GeSiC2 (P-4m2), -2% biaxial strain in the (100) plane | PBEsol | incompressibility 232 GPa